tetragonal ZrV in P4/nmm, No. 129 / DFT (PBEsol) / density of states within about 0.2 eV of the Fermi level: 1.158 states/eV per atom / mean Fermi velocity: 2.922 10⁵ m/s / Drude plasma energy (mean over directions): 4.457 eV / Drude plasma energy (in the basal plane): 4.833 eV / Drude plasma energy (along c): 3.588 eV / resistivity times mean free path, ρλ (mean over directions): 9.174 10⁻¹⁶ Ω m²
tetragonal lead monoxide, +1.5% uniaxial strain along [001] / DD-PBE0 / calculated band gap: 2.04 eV [experiment: unstrained PbO (litharge (α, tetragonal), P4/nmm): band gap = 1.9 eV]
monoclinic SrCaGe2Se4 in P2/m, No. 10, +2.4% biaxial strain in the (001) plane, other dimensions held / DFT (PBEsol) / energy relative to the unstrained cell: 10.32 meV/atom / mean in-plane stress, positive in tension: 2.647 GPa
monoclinic Co4Ni2Pt3 in C2/m, No. 12 / r2SCAN meta-GGA / density of states within about 0.4 eV of the Fermi level: 0.834 states/eV per atom / spin polarisation near the Fermi level: -63.36 % / largest spin moment on one atom: 2.085 μB / energy of mixing from Ni2Pt and Co2Pt in the P-3m1 structure: -14.20 meV/atom